Computed values

| crystal | space group | method | result |
|---|---|---|---|
| Ce3Au2Sb3 | P63/mmc | r²SCAN+rVV10 | highest spin moment in any atom-centred sphere 1.07 μB |
| CaYAuTe3 | Pnma | r²SCAN with spin–orbit coupling | electronic band gap at the r2SCAN+SOC level 0.78 eV |
| Y2Rh2Al | Immm | r2SCAN | magnitude of the Al quadrupole coupling constant 14.0 MHz; maximum aluminum nuclear quadrupole resonance (NQR) frequency 3.96 MHz |
| MnZrSe3 | C2/m | r²SCAN shifted to the HSE06 gap | refractive index n (λ → ∞) 3.11; electronic part of the relative permittivity (εel) 9.68; optical constant n at 589 nm 3.77; optical anisotropy Δn in the long-wavelength limit 0.049; refractive-index anisotropy at 589 nm 0.447; absorption threshold for vertical transitions at α = 1 μm⁻¹ 1.68 eV |